Computed values

With optB88-vdW, we obtain for MoTiCN [P4/mmm, no. 123] a DOS within ~0.2 eV of EF of 0.551 states/eV per atom and an average Fermi velocity of 5.693 10⁵ m/s.

With r²SCAN+D3(BJ), we obtain for 1T-NbS2 (-1.5% uniaxial strain along [0001], other dimensions held) a DOS within ~0.2 eV of EF of 0.600 states/eV per atom and an average Fermi velocity of 4.539 10⁵ m/s.

Calculations on Ni2PtSi6 [I4/mmm, no. 139] with PBEsol yield a DOS within ~0.2 eV of EF of 0.306 states/eV per atom.

With r2SCAN, we obtain for NiHf3 [Cmcm, no. 63] a DOS within ~0.2 eV of EF of 1.071 states/eV per atom.